With HSE06-D3(BJ)//r2SCAN+rVV10, we obtain for the reaction O-H* + Ti(NMe2)4 → O-Ti(NMe2)3* + HNMe2 (first ligand exchange) on 4H-SiC(0001) with one OH on each top Si atom (A = 0.98 nm² per surface cell) (remark: r2SCAN+rVV10 missed its lab check on barriers; on the hexagonally stacked one of this polytype's two terraces) an activation barrier from the adsorbed state of 0.23 eV, a saddle-point energy relative to the separated reactants of -0.51 eV and a barrier for the back reaction of the adsorbed products of 0.17 eV.

With HSE06-D3(BJ)//r2SCAN+rVV10, we obtain for the reaction InCH3(g) + H* → InH(CH3)* (insertion in a surface bond) at a surface Al atom on H-terminated AlN(0001) (H coverage of 3/4 monolayer, surface supercell of 1.00 nm²) (remark: not checked against measurements; a lower path may exist) an activation barrier from the adsorbed state of 1.76 eV and a saddle-point energy relative to the separated reactants of -1.10 eV.

Calculations on the reaction GaCH3(g) + H* → GaH(CH3)* (insertion in a surface bond) at a surface Ge atom on H-terminated Ge(110) (A = 1.36 nm² per surface cell) with ωB97M-V//r2SCAN+rVV10 (remark: not checked against measurements) yield an activation barrier from the adsorbed state of 0.96 eV, a saddle-point energy relative to the separated reactants of 0.76 eV, a backward reaction barrier of 2.05 eV and an energetic span of the reaction path (largest rise from any state to a later one) of 0.96 eV.

Calculations on the reaction Si-O + H2O → Si-OH + H-O of one molecule with one Si-O bond in non-crystalline TiSi2O6 (for one representative 1.61 Å Si–O bond, attacked Si coordinated by 4 O, leaving O by 2 Si, Si–O–Si angle 134°) with r2SCAN on r2SCAN+rVV10 geometries (remark: barely checked against measurements; a learned potential made the glass; other bonds change too; probably about 0.2 eV too low, to judge by coupled cluster on molecules; the search is unsure in glasses with a metal; includes the molecule's move from another atom, where it may react more easily; the attacked bond doesn't fully break) yield an E_act with respect to the molecule's most favorable state next to the bond of 2.15 eV.

Calculations on the etch step *TiF + *O + HF(g) + H2O(g) → *TiF-F + *O-H + H2O(g) (HF splitting its H-F bond over TiF and O, with H2O as the proton's relay) on surface-fluorinated rutile TiO2(110) with F coverages of 5.2 nm⁻² (terminal) and 5.2 nm⁻² (bridging) (surface area of 1.15 nm² per cell) with HSE06-D3(BJ)//r2SCAN+rVV10 (remark: not checked against measurements; a higher saddle may lie on the way; sensitive to the slab's thickness; the saddle covers only a later part of the step; the surface is metastable, as it has a lower form) yield an intrinsic activation energy (relative to the adsorbed reactant) of 1.10 eV and a transition-state energy vs. reactants at infinite separation of 0.33 eV.

Calculations on the reaction Si-O + CH3OH → Si-OCH3 + H-O of one molecule with one Si-O bond in non-crystalline La2Si2O7 (bond with the minimum transition-state energy among those sampled) with rev-vdW-DF2 on r2SCAN+rVV10 geometries (remark: barely checked against measurements; a learned potential made the glass; probably about 0.2 eV too low, to judge by coupled cluster on molecules; the search is unsure in glasses with a metal; the molecule may have easier ways to react; includes the molecule's move from another atom, where it may react more easily) yield an E_act with respect to the molecule's most favorable state next to the bond of 0.96 eV.

Calculations on the reaction Bi(CH3)3(g) → Bi(CH3)2* + CH3* (dissociative adsorption; Bi(CH3)2 goes to the In atom and CH3 to the P atom) at the two atoms of one dimer (bare In and bare P) on clean InP(001)-2×4 with heterodimers (in-plane supercell area of 2.77 nm²) with HSE06-D3(BJ)//r2SCAN+rVV10 (remark: r2SCAN+rVV10 missed its lab check on barriers) yield an E_a (from the adsorbed state) of 2.26 eV, a relative energy of the TS (separated reactants = 0) of 1.48 eV and a ΔE‡_rev of 3.04 eV.

Calculations on the etch step CF4(g) → CF3 (on 1 O and 1 Zr) + F (on 2 Zr) (CF4 breaking its C-F bond) on bare monoclinic ZrO2(001) (1.07 nm² cell) with RPBE//r2SCAN+rVV10 (remark: not checked against measurements; the surface is metastable, as it has a lower form) yield an energy barrier from the adsorbed reactants to the transition state of 1.84 eV, a relative TS energy (separated reactants = 0) of 2.12 eV, a ΔE‡_rev of 3.91 eV and an overall E_a (max. rise from any state to a later state) of 2.12 eV.